Simulation summary

DFT (PBEsol) gives PbGeSSe [Pmc21] (remark: doubtful) an electron effective mass of 0.24 m₀.
DFT-LDA predicts that LiF [Fm-3m] (at 5 GPa) has an electron effective mass of 1.03 m₀.
DFT (r2SCAN) gives Cs2GeCl6 (cesium hexachlorogermanate) [Fm-3m, cubic] an electron effective mass of 0.67 m₀.
DFT (PBE) predicts that CaV2O6 (calcium metavanadate) [C2/m, monoclinic] (remark: doubtful) has an electron effective mass of 5.23 m₀.